First-principles data

At the r²SCAN level, a substitutional fluorine impurity (F_O) in amorphous In-Ga-Zn-O of composition In:Ga:Zn = 5:1:3 (O site originally coordinated by three In (2.07, 2.23, 2.34 Å) and one Zn (2.15 Å)) (remark: a learned potential made the glass; not checked against measurements; one site in one model; may include the glass's own relaxation; in a larger cell the conduction band may take its electrons; includes a lasting rearrangement of the glass) shows a transition level (+1/-1) below E_c of -1.16 eV.

At the HSE06 (relaxed in HSE06) level, N on O's site in amorphous In-Zn oxide (In:Zn = 1:1) (at an O site originally bonded to In at 2.08 Å, In at 2.12 Å, In at 2.15 Å) (remark: a learned potential made the glass; not checked against measurements, and a related check on crystals missed; one site in one model; may include the glass's own relaxation) shows an acceptor level (0/-1) below E_c of 0.36 eV and an acceptor level (0/-1) above E_v of 1.65 eV.

According to HSE06, a substitutional chlorine impurity (Cl_O) in amorphous In-Ga-Zn-O of composition In:Ga:Zn = 3:1:1 (oxygen position formerly bound to three zinc atoms at 1.96, 2.06 and 2.14 Å and one indium atom at 2.08 Å) (remark: a learned potential made the glass; not checked against measurements; one site in one model; the ion has left its site, so it's more like an interstitial near a neutral vacancy) has a transition level (+1/-1) below E_c of -0.89 eV.

At the HSE06 (relaxed in HSE06) level, a substitutional nitrogen impurity (N_O) in amorphous In-Ga-Zn-O of composition In:Ga:Zn = 2:2:1 (where the host O had one 1.79 Å bond to Ga and two bonds to In of 2.10 and 2.12 Å) (remark: a learned potential made the glass; not checked against measurements, and a related check on crystals missed; the RPA puts such levels lower in energy; one site in one model) shows a transition level (+1/-1) below E_c of 1.14 eV.

According to DD-PBE0, interstitial O in amorphous InGaZnO4 (cooled at 3 K/ps) (at a site where it rests at charge 0 as a peroxide ion, with O bonded to Ga at 1.98 Å, In at 2.13 Å, and O bonded to Zn at 2.01 Å, In at 2.23 Å) (remark: a learned potential made the glass; not checked against measurements, and a related check on crystals missed; one site in one model) has a transition level (0/-2) below E_c of 1.37 eV and a transition level (0/-2) above E_v of 2.21 eV.

At the HISS level, a substitutional nitrogen impurity (N_O) in amorphous In-Ga-Zn-O of composition In:Ga:Zn = 2:1:3 (at the oxygen site bound to zinc at 1.98 and 2.02 Å and to indium at 2.07 and 2.23 Å prior to defect formation) (remark: a learned potential made the glass; not checked against measurements, and a related check on crystals missed; a single hole may be bound too weakly; one site in one model) shows a donor level (+1/0) below E_c of 1.48 eV, an acceptor level (0/-1) below E_c of 1.35 eV, a donor level (+1/0) above E_v of 1.69 eV and an acceptor level (0/-1) above E_v of 1.81 eV.

At the DD-PBE0 level, the O2 interstitial in amorphous Ga2O3 (averaged over void-adjacent sites) (remark: a learned potential made the glass; not checked against measurements, and a related check on crystals missed) shows a transition level (0/-2) below E_c of 1.55 eV, an acceptor level (0/-1) below E_c of 1.42 eV and a double acceptor level (-1/-2) below E_c of 1.69 eV.

At the DD-PBE0 level, oxygen vacancy in 1:2:1 amorphous In-Ga-Zn oxide (In:Ga:Zn cation ratio) (averaged across sites) (remark: a learned potential made the glass; not checked against measurements) shows a transition level (+2/0) below E_c of 0.62 eV, a (+2/0) charge transition level below the conduction band minimum, after any downhill hop in each charge state of 0.30 eV and a +2/0 transition level below the conduction band, with both charges kept at one site of 0.72 eV.

According to HSE06 (relaxed in HSE06), a substitutional nitrogen impurity (N_O) in amorphous In-Ga-Zn-O of composition In:Ga:Zn = 1:3:2 (where the host O had one 1.87 Å bond to Ga and two bonds to In of 2.07 and 2.07 Å) (remark: a learned potential made the glass; not checked against measurements, and a related check on crystals missed; the RPA puts such levels lower in energy; one site in one model) has a transition level (+1/-1) below E_c of 1.30 eV.

According to HSE06, oxygen interstitial defect in amorphous In-Ga-Zn oxide of metal composition In:Ga:Zn = 3:2:1 (site forming a peroxide in charge state 0, one O bonded to Ga (1.86 Å) and In (2.18 Å), the other to Ga (2.16 Å) and In (2.17 Å)) (remark: a learned potential made the glass; not checked against measurements, and a related check on crystals missed; the RPA puts such levels lower in energy; one site in one model) has a transition level (0/-2) below E_c of 0.57 eV.

According to HISS, self-trapped holes (a peroxide at charge +2) in amorphous In-Ga oxide (In:Ga = 1:5) (on atoms within a few Å of an O site at the top of the valence band, originally bonded to Ga at 1.86 Å, In at 2.03 Å, In at 2.13 Å) (remark: a learned potential made the glass; not checked against measurements, and a related check on crystals missed; a single hole may be bound too weakly; one site in one model) has a double donor level (+2/+1) below E_c of 2.18 eV, a donor level (+1/0) below E_c of 2.71 eV, a double donor level (+2/+1) above E_v of 1.87 eV and a donor level (+1/0) above E_v of 1.33 eV.

According to r2SCAN+rVV10, O adatom on free-standing monolayer h-BN (remark: the carrier is lower when delocalised; the conduction band edge is a weakly bound state; such values missed their lab check) has a donor level (+1/0) below E_c of 7.01 eV.

According to HISS, O2 as a molecular interstitial in an amorphous oxide with cation composition In:Ga = 1:1 (site by a void, relaxed structure for q = 0: triplet O2, zero metal coordination on each O) (remark: a learned potential made the glass; not checked against measurements, and a related check on crystals missed; one site in one model) has a transition level (0/-2) below E_c of 0.79 eV, an acceptor level (0/-1) below E_c of 0.90 eV and a double acceptor level (-1/-2) below E_c of 0.67 eV.

According to DD-PBE0, F on O's site in amorphous In-Ga-Zn oxide (In:Ga:Zn = 1:3:6) (at an O site originally bonded to Zn at 1.93 Å, Zn at 1.98 Å, Zn at 2.00 Å, Zn at 2.11 Å) (remark: a learned potential made the glass; not checked against measurements; one site in one model) has a transition level (+1/-1) below E_c of -0.15 eV.

According to HISS, interstitial oxygen in amorphous gallium zinc oxide (Ga:Zn = 2:1) (site forming a peroxide O–O dimer in charge state 0, first O bound to Ga (1.85 Å) and Ga (1.97 Å), second to Zn (2.03 Å) and Ga (2.13 Å)) (remark: a learned potential made the glass; not checked against measurements, and a related check on crystals missed; a single hole may be bound too weakly; one site in one model) has an acceptor level (0/-1) below E_c of 0.76 eV, a double acceptor level (-1/-2) below E_c of 2.92 eV, an acceptor level (0/-1) above E_v of 3.04 eV and a double acceptor level (-1/-2) above E_v of 0.88 eV.

At the DD-PBE0 level, a substitutional nitrogen impurity (N_O) in amorphous In-Ga-Zn-O of composition In:Ga:Zn = 3:1:2 (averaged across sites) (remark: a learned potential made the glass; not checked against measurements, and a related check on crystals missed) shows a transition level (+1/-1) below E_c of 0.89 eV and a transition level (+1/-1) above E_v of 2.07 eV.